HgCdSSe (#8)
functional: HSE12s
calculated Eg (direct): 1.005 eV

MgAgAlTe3 (#8)
functional: M05-2X
calculated Eg (direct): 4.036 eV

Rb2TeBr2Cl2I2 (#12), -1.5% uniaxial strain along [010]
functional: MN12-SX
calculated Eg (direct): 2.718 eV

Ba5Sb2OSe (#123), on the lattice of Ba5Bi2OSe
functional: DFT-r2SCAN
calculated Eg (direct): 0.945 eV

CH3SiNO (#62), +1% biaxial strain in the (001) plane
functional: HSE06+D3
calculated Eg (direct): 7.214 eV
ΔE vs. the undeformed cell: 0.143 meV atom⁻¹
⟨σ∥⟩ (tension positive): 0.136 GPa

RbCuAg2Se2 (C2/m)
functional: GW (G0W0 from r²SCAN)
calculated Eg (direct): 2.730 eV

AcCd2BiO6 (#146), -2.4% biaxial strain in the (0001) plane
functional: DFT-HSE06
calculated Eg (direct): 2.461 eV
hole effective mass (harmonic mean over directions): 2.890 m0
ΔE vs. the undeformed cell: 12.97 meV atom⁻¹
⟨σ∥⟩ (tension positive): -5.591 GPa

Y2Ga4ScAlN8 (Amm2), -2% uniaxial strain along [001]
functional: DFT-r2SCAN
calculated Eg (direct): 2.154 eV